## TlIn3H4Se4 (P1), on the lattice of TlIn3H4S4
rVV10 results
remark: without LO-TO splitting
top optical phonon: 4241 cm-1

## Ga4S4TeSe (Imm2)
r²SCAN results
remark: without LO-TO splitting
top optical phonon: 390 cm-1

## WReSSe3 (Pmn21)
rVV10 results
remark: without LO-TO splitting
top optical phonon: 367 cm-1

## stannite Cu2HgGeS4, -1% biaxial strain in the (110) plane
r²SCAN results
remark: without LO-TO splitting
top optical phonon: 380 cm-1

## LiAg2SbS4 (I-4), +1% uniaxial strain along [110], other dimensions held
PET-OMat-S (machine-learned potential) results
remark: without LO-TO splitting
top optical phonon: 333 cm-1

## AgInGe2O6 (R3)
SevenNet-0 (machine-learned potential) results
remark: without LO-TO splitting
top optical phonon: 680 cm-1

## Sc2BiSbO8 (Cmmm)
PET-OMAD-S (machine-learned potential) results
remark: without LO-TO splitting
top optical phonon: 705 cm-1

## CaZn3O4 (R-3m)
PBEsol results
remark: without LO-TO splitting
top optical phonon: 538 cm-1

## AgTlSe (Pnma), -2.4% biaxial strain in the (010) plane
PBEsol results
remark: without LO-TO splitting
top optical phonon: 166 cm-1

## HfTiMnAu (P4mm)
HSE06 results
remark: without LO-TO splitting
top optical phonon: 309 cm-1

## Ca2Au2AsBi (P3m1)
HSE06 results
remark: without LO-TO splitting
top optical phonon: 200 cm-1

## TiMoGeC3 (P3m1), on the lattice of TiMoSiC3
PBEsol results
remark: without LO-TO splitting
top optical phonon: 834 cm-1